Simulation summary

[PBEsol] Ta2NbPS10 [#25]: volume = 21.5 Å³/atom
[LDA] Sb2PI [#156], at 6 GPa: density of states within about 0.4 eV of the Fermi level = 0.387 states/eV per atom
[PBEsol] ordered In0.5Ga0.5N [#156], [0001], [1-100] shear strain component = +2.4%: mean distance to the nearest neighbour = 1.992 Å, shortest distance from N to its first shell of neighbours = 1.923 Å, longest distance from N to its first shell of neighbours = 2.171 Å
[PBEsol] GaPt7 [Fm-3m]: bulk modulus = 270 GPa